Simulation summary

r2SCAN predicts that PuNi2Si2 [No. 139] has a mean Bader charge (Pu) of 1.42 e, a mean Bader charge (Ni) of -0.55 e and a mean Bader charge (Si) of -0.16 e.
r2SCAN predicts that Hf3TaB4 [No. 6] has a permittivity at 633 nm (ε1) of 9.9 and a permittivity at 633 nm (ε2) of 15.
r2SCAN gives VNi3Pt [Cm] a resistivity times mean free path along worst axis of 15.4 ×10⁻¹⁶ Ω m² and a spin polarisation of current of 22 %.
r2SCAN predicts that YRhSbO [No. 129] has a shear modulus of 36.8 GPa, a Young's modulus of 97.8 GPa, a Poisson ratio of 0.33, a density of 7.48 g/cm³, a hydrostatic bulk modulus of 89.6 GPa and a universal anisotropy index of 1.1.
r2SCAN+rVV10 gives CrRhSe4 [No. 12] a resistivity times mean free path along worst axis of 43.9 ×10⁻¹⁶ Ω m².
r2SCAN gives CaAgAl [No. 62] a states at the Fermi level of 0.32 per eV per atom.
r2SCAN gives Li3Ca2TaS6 [No. 12] an electron density of states mass of 1.6 m_e, an effective density of conduction states at 300 K of 5.2e+19 per cm³, a distance to the next conduction band of 0.19 eV, a hole mass of 0.91 m_e, a hole density of states mass of 2.4 m_e and an effective density of valence states at 300 K of 9.4e+19 per cm³.
r2SCAN gives La2Hf2O5S2 [No. 139] a mean electron effective mass of 0.71 m_e.
r2SCAN gives Ta5Cr4Rh [P4/mmm] an interband ε2 (0.5 eV) of 78, an interband ε2 (0.75 eV) of 53, an interband ε2 (1 eV) of 43, an interband ε2 (1.25 eV) of 32, an interband ε2 (1.5 eV) of 27 and an interband ε2 (2 eV) of 27.
r2SCAN gives Ti3Pd2Zn2 [No. 166] a plasma frequency of 2.31 eV, a rms Fermi velocity of 2.29 ×10⁵ m/s, a resistivity times mean free path of 23.7 ×10⁻¹⁶ Ω m², a lowest plasma frequency of 2.18 eV, a highest plasma frequency of 2.55 eV and a resistivity times mean free path along best axis of 22.6 ×10⁻¹⁶ Ω m².
r2SCAN+rVV10 predicts that RhAuSb6 [No. 12] has a mean Bader charge (Rh) of -0.59 e, a mean Bader charge (Au) of -0.63 e and a mean Bader charge (Sb) of 0.20 e.
r2SCAN predicts that VMnNi6 [No. 123] has a quadrupole coupling size (Mn) of 3.99 MHz and a highest NQR line (Mn) of 1.20 MHz.